Simulation summary

crystal  space group  theory  calculated VBM–CBM gap [eV]
BaAlGeH  P3m1  r²SCAN  0.99
BAlPSb  P3m1  HSE06@PBE  1.25